Computed values

## InGaZnO4 in the amorphous phase, Ga atom (bonded to 4 O; 3.37 Å from the defect) at an O vacancy holding one H (charge +1; as H on metal; the missing O was bonded to 1 In, 2 Ga and 1 Zn; nearest metals Zn at 2.0 Å, Ga at 2.2 Å, In at 2.3 Å, Zn at 3.3 Å and Ga at 3.4 Å)
r²SCAN results
remark: not checked against measurements; a learned potential made the glass; includes a lasting rearrangement of the glass; without the cell's charged background, about 0.2 eV higher per unit of positive charge; with the core hole its sign may differ
Ga 1s binding energy shift in the initial-state approximation, relative to the Ga mean in the pristine film: 0.63 eV
initial-state contribution to the Ga 1s binding energy shift, referenced to the same atom with no defect present: -0.01 eV

## O-vacancy defect in a-In-Ga-Zn-O of metal composition In:Ga:Zn = 2:1:1 (atomic), mean over samples, Fermi level at the conduction band minimum, against ½O2
HISS results
remark: a learned potential made the glass; not checked against measurements
lowest defect formation energy over all sites, charge state +2: 2.68 eV
lowest defect formation energy over all sites, charge state 0: 2.70 eV

## gas-phase dissociation InMe(NiPr2)⁺ → In(NiPr2) + CH3⁺
ωB97M-V//ωB97X-D3(BJ) results
remark: not checked against measurements
dissociation energy D_0: 4.99 eV

## Ru (P63/mmc), C migration by the interstitial mechanism, in the fastest direction, along [001]
r2SCAN+rVV10 + harmonic transition-state theory on rescaled r2SCAN geometries and vibrations results
remark: the same calculation in r2SCAN missed its lab check on diffusivities
log10 of the diffusion coefficient in m²/s at 100 °C: -26.4
log10 of the diffusion coefficient in m²/s at 400 °C: -17.4
log10 of the diffusion coefficient in m²/s at 800 °C: -13.2
activation energy for diffusion from the Arrhenius slope at 400 °C: 1.50 eV
log₁₀[D₀/(m² s⁻¹)] at 400 °C: -6.1